the gas-phase dissociation InMe(NH2)⁺ → In(NH2)⁺ + CH3 was studied in ωB97M-V//ωB97X-D3(BJ) (remark: not checked against measurements), where its 0 K dissociation energy equals 2.52 eV.
Within ωB97M-V//ωB97X-D3(BJ), the gas-phase dissociation Al(MeCp)Me⁺ → Al(MeCp) + CH3⁺ (remark: not checked against measurements) is found to have a 0 K dissociation energy of 5.88 eV.
removal of one neutral chlorine atom from gaseous TeO2Cl2⁻ to leave TeO2Cl⁻ was studied in ωB97M-V//ωB97X-D3(BJ) (remark: not checked against measurements), where its 0 K dissociation energy equals 1.27 eV.
Within ωB97M-V//ωB97X-D3(BJ), the gas-phase dissociation PH2Et⁺ → PHEt⁺ (rearranged) + H (remark: not checked against measurements) is found to have a 0 K dissociation energy of 2.46 eV.
Ag⁻ formation from gas-phase AgCl⁻ by chlorine atom loss was studied in ωB97M-V//ωB97X-D3(BJ) (remark: not checked against measurements; unsure, as CCSD(T) disagrees), where its 0 K dissociation energy equals 3.65 eV.
Within ωB97M-V//ωB97X-D3(BJ), the gas-phase dissociation Hf(SiCl3)Cl3⁻ → Hf(SiCl3)Cl2 + Cl⁻ (remark: not checked against measurements) is found to have a 0 K dissociation energy of 3.87 eV.
Within ωB97M-V//ωB97X-D3(BJ), the reaction GaH(PH3)⁺(g) → GaH⁺(g) + PH3(g) (remark: not checked against measurements) is found to have a 0 K dissociation energy of 1.27 eV.
the gas-phase dissociation TeHPh⁻ → TeH + Ph⁻ was studied in ωB97M-V//ωB97X-D3(BJ) (remark: not checked against measurements; the ion is at best metastable), where its 0 K dissociation energy equals 1.39 eV.
the MnI2⁺ + I dissociation channel of the isolated, rearranged MnI3⁺ ion was studied in ωB97M-V//ωB97X-D3(BJ) (remark: not checked against measurements; includes a large, rough spin-orbit shift; spin-contaminated), where its 0 K dissociation energy equals 1.66 eV.
the gas-phase dissociation Ni(MeCp)F⁻ → NiF⁻ + MeCp was studied in ωB97M-V//ωB97X-D3(BJ) (remark: not checked against measurements; the double hybrid and the other functionals disagree; a ground state's spin is unsure; an electronic state is unsure), where its 0 K dissociation energy equals 3.22 eV.
Within ωB97M-V//ωB97X-D3(BJ), the gas-phase dissociation BMe2(OEt)⁺ → BMe(OEt)⁺ + CH3 (remark: not checked against measurements) is found to have a 0 K dissociation energy of 0.40 eV.
Within ωB97M-V//ωB97X-D3(BJ), gas-phase fragmentation of the ReO2H⁻ anion to O⁻ and neutral Re(O)H (remark: not checked against measurements; a ground state's spin is unsure) is found to have a 0 K dissociation energy of 7.74 eV.
Within ωB97M-V//ωB97X-D3(BJ), the gas-phase dissociation AlH(OH)2⁺ → Al(OH)2 + H⁺ (remark: not checked against measurements; a structure keeps a stray imaginary mode) is found to have a 0 K dissociation energy of 6.48 eV.
Within ωB97M-V//ωB97X-D3(BJ), the gas-phase dissociation SiF3(SMe)⁺ → SiF3⁺ + SMe (remark: not checked against measurements) is found to have a 0 K dissociation energy of 3.29 eV.
Within ωB97M-V//ωB97X-D3(BJ), the gas-phase dissociation TeO2Br2⁺ → TeO2Br⁺ (rearranged) + Br (remark: not checked against measurements) is found to have a 0 K dissociation energy of 0.30 eV.
the gas-phase dissociation Si(NEt2)⁻ → Si⁻ + NEt2 was studied in ωB97M-V//ωB97X-D3(BJ) (remark: not checked against measurements; a ground state's spin is unsure; more diffuse functions might bind the anion more), where its 0 K dissociation energy equals 2.67 eV.
Within ωB97M-V//ωB97X-D3(BJ), the gas-phase dissociation AsCl2(NEt2)⁻ → AsCl2 + NEt2⁻ (remark: not checked against measurements) is found to have a 0 K dissociation energy of 3.21 eV.
Within ωB97M-V//ωB97X-D3(BJ), the reaction GeHFCl⁺(g) → GeHCl⁺(g) + F(g) (remark: not checked against measurements) is found to have a 0 K dissociation energy of 4.62 eV.
the reaction AlBrI2⁺(g) → AlBrI⁺(g) + I(g) was studied in ωB97M-V//ωB97X-D3(BJ) (remark: not checked against measurements), where its 0 K dissociation energy equals 1.14 eV.
Within ωB97M-V//ωB97X-D3(BJ), the gas-phase dissociation AlMe(nPr)⁻ → AlMe + nPr⁻ (remark: not checked against measurements) is found to have a 0 K dissociation energy of 2.62 eV.
H2O neutral loss (LaCl3(OH2)⁻ → LaCl3⁻, gas phase) was studied in ωB97M-V//ωB97X-D3(BJ) (remark: not checked against measurements), where its 0 K dissociation energy equals 0.49 eV.
removal of one neutral oxygen atom from gaseous NbO(OH)2⁻ to leave Nb(OH)2⁻ was studied in ωB97M-V//ωB97X-D3(BJ) (remark: not checked against measurements), where its 0 K dissociation energy equals 7.65 eV.
H2O neutral loss (NbF5(OH2)⁻ → NbF5⁻, gas phase) was studied in ωB97M-V//ωB97X-D3(BJ) (remark: not checked against measurements), where its 0 K dissociation energy equals 0.52 eV.
the gas-phase dissociation TiCp⁻ → Ti + Cp⁻ was studied in ωB97M-V//ωB97X-D3(BJ) (remark: not checked against measurements; a ground state's spin is unsure), where its 0 K dissociation energy equals 2.14 eV.